Simulation summary

Task: estimate the r²SCAN result for ZnCo8Fe4Mn3 [No. 221].
Answer: average volume per atom 12 Å^3/atom

Q: What does r2SCAN+U give for MgNi(BO3)2 [R-3]?
A: The average volume per atom is 9 Å^3/atom.